Within HSE06 hybrid DFT, VSi2 (Fddd, no. 70) (remark: doubtful: it includes the strain energy of another functional's geometry) is found to have a ΔE (vs. P6422 phase) of 27.76 meV atom⁻¹.